Simulation summary

hydroxylated MgO(111) substrate with 13.1 × 10¹⁴ bridging OH groups/cm², F atom (bonded to 3 Mg of the surface) of reacted WF6 (split into F5OW (with O from the slab, with no bond to the surface) and F (on Mg)), surface coverage 1.09 nm⁻²; r2SCAN+rVV10 (remark: other products may be lower); d_min(F_ads–Mg_surf): 1.96 Å; maximum bond length r_max(F–Mg_surf): 1.99 Å; height h above the top non-H atom of the adsorbate-free slab: -0.1 Å